Simulation summary

Rb2PbSnCl6 (P4/mmm) was studied in revPBE+D3(BJ), where its mean atomic volume equals 35 Å³ per atom. ordered Hg0.5Mg0.5S (P3m1, No. 156) was studied in PBE (remark: doubtful), where its static k value equals 13. Li1 Mn1 O2 (R3m, No. 160) was studied in PBE (remark: not the ground state), where its calculated VBM–CBM gap equals 0.0 eV. A sheet of Cd1 Ge1 Se3 was studied in r²SCAN (remark: doubtful), where its vacuum work function equals 6.4 eV. Within PBE, TaNb3Se8 (P2/m) (+0.75% uniaxial strain along [100]) is found to have a N(E) within ~0.4 eV of EF of 0.641 states/eV per atom. Within r²SCAN, Nb1 O8 Ti3 (C2/m, No. 12) (-2.4% biaxial strain in the (100) plane) is found to have an energy relative to the unstrained structure of 12.25 meV per atom and an average in-plane normal stress (+ tensile, − compressive) of -7.392 GPa. Within PBE, Ba3 Hf2 O9 Ta1 (P4/mmm, No. 123) is found to have an enthalpy of formation of -3.2 eV/atom. Within MACE-MPA-0 (machine-learned potential), Cd3 Mg2 O8 Zn3 (P3m1, No. 156) (+1.2% uniaxial strain along [0001]) is found to have a mean atomic volume of 14 Å³ per atom. Co2 Eu1 Si2 (I4/mmm, No. 139) was studied in LDA (VWN) (remark: doubtful), where its N(E) within ~0.2 eV of EF equals 0.920 states/eV per atom and its near-EF spin polarization equals 43.63 %. Within LDA, Al2 Ba1 O6 Zr1 (I-42m, No. 121) is found to have a calculated VBM–CBM gap of 2.9 eV. As1 Fe2 I1 (P-6m2, No. 187) was studied in PBE, where its magnetic moment per atom equals 1.0 μB per atom. Co1 Cu2 Se4 Sn1 (Fmm2, No. 42) (at 3 GPa) was studied in PBEsol, where its length of lattice vector a equals 7.820 Å, its lattice constant b equals 7.881 Å, its unit-cell parameter c equals 10.88 Å, its crystal density equals 6.148 g/cm3, its mean nearest-neighbor separation equals 2.338 Å and its shortest Sn nearest-neighbour distance equals 2.604 Å. When Co1 Cu2 Se4 Sn1 (tetragonal, I-42m) at ambient pressure is measured, the density is 5.66 g/cm³ (calculated from X-ray cell). O4 Pb1 V1 (Cmmm, No. 65) was studied in LAK (remark: not the ground state), where its magnetic moment per atom equals 0.2 μB per atom. In3 Li1 (Pm-3m, No. 221) was studied in PBE, where its VRH shear modulus G equals 10.13 GPa, its VRH-averaged elastic modulus E equals 27.55 GPa, its elastic constant C11 equals 47.39 GPa, its elastic constant C12 equals 25.56 GPa, its elastic constant C44 equals 9.64 GPa and its Voigt-Reuss-Hill Poisson ratio ν_VRH equals 0.360. Within rev-vdW-DF2, Cu1 Ge1 Mg2 O4 (Cm, No. 8) (-0.75% uniaxial strain along [001]) is found to have a N(E) within ~0.2 eV of EF of 0.317 states/eV per atom, an energy relative to the unstrained structure of 0.245 meV per atom and a stress along the uniaxial loading direction (positive for tension) of -0.814 GPa. Ba1 F2 Hf1 O2 (R3m, No. 160) was studied in SevenNet-0 (machine-learned potential), where its bulk elastic modulus equals 117 GPa.